Calculated properties

DFT-PBEsol predicts that interstitial Ge in HfSiO4 (space group I41/amd) (in the lowest form on its migration path) (remark: depends on the cell's size; a rival form or path lies close; not checked against measurements) has a lowest principal value of the defect elastic dipole, q = +4, Fermi energy at the valence-band maximum (expansion positive) of 18.6 eV, a middle of the three eigenvalues of the elastic dipole P, charge state q = +4, Fermi level pinned at the VBM, P > 0 for expansion of 22.5 eV and a largest elastic dipole eigenvalue at charge +4, Fermi energy at the valence-band maximum (positive if the lattice expands) of 27.4 eV.
ωB97M-V//ωB97X-D3(BJ) predicts that the product complex of the gas-phase protolysis Nb((CH3)3CN)(N(CH3)2)3 + (CH3)2NNH2 → Nb(CH3N(CH3)NH)((CH3)3CN)(N(CH3)2)2 + HN(CH3)2 (singlet spin state) (remark: not checked against measurements) has a ΔH(298 K) relative to separated reactants of -64.1 kJ mol⁻¹.
HSE06 on r2SCAN geometries predicts that an O atom (bonded to 2 In and 1 Ga; 2.52 Å from the defect) at interstitial H (charge -1; as a hydroxyl; nearest metals Ga at 2.3 Å, In at 2.4 Å, Ga at 2.6 Å, In at 2.6 Å and In at 3.4 Å) in amorphous oxide of In and Ga in the atomic ratio 3:1 (remark: such values missed their lab check; a learned potential made the glass; it may ionize in a larger cell; metals trap two of the electrons, and in HSE06 such forms are almost never as stable as charge +1) has a ¹⁷O quadrupole coupling C_Q (eQV_zz/h) of 6.02 MHz.
r2SCAN+rVV10//rev-vdW-DF2 gives the reaction HfH(cyclo[CCHCHCHCH])(NH)* → HfH(NH)* + cyclo[CCHCHCHCH]* on Hf/N-terminated HfN(100) (remark: this method puts whole depositions too far uphill) a reaction energy for separately adsorbed reactants and products of 1.53 eV.
DFT-r2SCAN predicts that Cl on C's site next to a vacancy of C in 4H-SiC (space group P63mc) (4H polytype, charge +2, C1 symmetry, atom: the defect's Cl, with 4 Si as neighbours) has a single-atom spring constant k$_{max}$ along the stiffest direction with all other atoms clamped of 12.0 eV/Å², an on-site force constant along the intermediate principal axis (all other atoms fixed) of 11.8 eV/Å² and an on-site IFC (softest axis, other atoms fixed) of 9.15 eV/Å².
PW6B95-D3(BJ)//ωB97X-D3(BJ) gives gaseous Ru(cyclo[CHCHCHCHN])(Si(OH)3) an E$_T$ − E$_S$ of 58.5 kJ mol⁻¹.
ωB97M-V//ωB97X-D3(BJ) gives the gas-phase ligand exchange MoO₂F₂ + (CH₃)₂NNH₂ → MoO₂(CH₃N(CH₃)NH)F + HF (remark: this method missed its lab check on activation energies; the saddle lies below the separated products) an activation enthalpy at 298 K relative to the separated reactants on the singlet surface of -1.4 kJ mol⁻¹.
r2SCAN+rVV10 gives the etch reaction LiF(s) + CH3COOH(g) → Li(CH3COO)(g) + HF(g) of LiF bulk (space group Fm-3m) a ΔE$_{rxn}$ per atom removed (overall reaction) of 2.63 eV.